| compound | system | theory | remark | result |
|---|---|---|---|---|
| amorphous InGaZnO4 of low density (4.75 g/cm³) | O atom (bonded to 2 In and 1 Ga; 3.35 Å from the defect) at an O vacancy (charge 0; the missing O was bonded to 3 In; nearest metals In at 1.9 Å, In at 2.1 Å, In at 2.4 Å, Ga at 3.3 Å and Ga at 3.6 Å) | HSE06 on r2SCAN geometries | such values missed their lab check; a learned potential made the glass | C_Q(¹⁷O) 5.29 MHz |
| a-SiO₂ | one Kr atom, TS geometry at one supercell's bottleneck, ringed by 9 Si and 9 O atoms and centred 2.18 Å from the nearest atom of the empty host, with a closest Kr–O contact of 2.70 Å | r2SCAN+rVV10 | a learned potential made the glass | krypton partial charge from Bader analysis 0.02 e; largest shift in position of a host atom 0.58 Å; ΔE_strain of the amorphous host 0.87 eV |